r²SCAN+U+rVV10 run on Cs4Mn3Cl10 in I4/mmm, No. 139 finished: formation energy = -2.02 eV per atom
r²SCAN+U run on LiSrCoF6 in P2_1/c, No. 14 finished: formation energy = -3.10 eV per atom
r2SCAN run on La2In2Sn in Cmcm, No. 63 finished: formation energy = -0.75 eV per atom
r²SCAN+rVV10 run on RbK2NaI4 in P2/m finished: formation energy = -1.62 eV per atom
r2SCAN run on Y2MnRu3 in P6_3/mmc, No. 194 finished: formation energy = -0.31 eV per atom
r²SCAN+rVV10 run on LaSbSe in Imm2, No. 44 finished: formation energy = -1.76 eV per atom
r2SCAN run on Mo2Rh6Pt in Fmmm finished: formation energy = -0.18 eV per atom
r²SCAN+U run on Na2NiRhF8 in Cmmm, No. 65 finished: formation energy = -2.31 eV per atom
r2SCAN run on La2Ir in Pnma, No. 62 finished: formation energy = -0.68 eV per atom
r2SCAN run on RbRhF4 in C2/c, No. 15 finished: formation energy = -2.27 eV per atom
r²SCAN+rVV10 run on CsLaFeZr6Cl18 in P-31c, No. 163 finished: formation energy = -2.18 eV per atom
r2SCAN run on Na3LaBi2S6 in C2/m finished: formation energy = -1.30 eV per atom
r²SCAN+U run on Sr3CaMn2FeO10 in I4mm, No. 107 finished: formation energy = -2.52 eV per atom
r²SCAN+rVV10 run on TlInSnBr4 in Cmcm, No. 63 finished: formation energy = -0.74 eV per atom
r2SCAN run on LaZrIn6 in P4/mmm, No. 123 finished: formation energy = -0.45 eV per atom
r²SCAN+U run on BaZnTiF7 in P2_1/c, No. 14 finished: formation energy = -3.55 eV per atom